Simulation summary

We ran r2SCAN+rVV10 on NpBr3Cl (space group Pmma) and found that its 6d orbital population per Np atom (occupied states) is 2.1, its 5f orbital population per Np atom (occupied states) is 3.9, its centre of gravity of the occupied Np 5f states with respect to the top of the valence band is -0.71 eV, its 4p orbital population per Br atom (occupied states) is 5.2, its centre of gravity of the occupied Br 4p states with respect to the top of the valence band is -1.89 eV and its 3p orbital population per Cl atom (occupied states) is 5.2. We ran r2SCAN on RhAl₆ (space group Cmcm, #63) and found that its hyperbolic window width is 0.00 eV and its mean imaginary part of the interband dielectric function from 800 to 2500 nm is 61. When monoclinic barium carbonate is calculated with r2SCAN, the 5p orbital population per Ba atom (occupied states) is 6.0, the centre of gravity of the occupied Ba 5p states with respect to the top of the valence band is -10.66 eV, the 2p orbital population per C atom (occupied states) is 1.4, the centre of gravity of the occupied C 2p states with respect to the top of the valence band is -5.72 eV, the 2p orbital population per O atom (occupied states) is 4.9 and the centre of gravity of the occupied O 2p states with respect to the top of the valence band is -2.96 eV. We ran r2SCAN on Sr₂LuBiO₆ (space group P2₁/c, #14) and found that its theoretical direct gap Eg,dir with spin-orbit coupling included is 2.53 eV.